Calculated properties

Calculations on Na$_{3}$Li$_{3}$Cl$_{4}$Br$_{2}$ (#12) with WC (remark: doubtful: it includes the strain energy of another functional's geometry) yield an alloy formation enthalpy from the Immm parent compounds Li$_{3}$Cl$_{2}$Br and Na$_{3}$Cl$_{2}$Br of 19.32 meV/atom.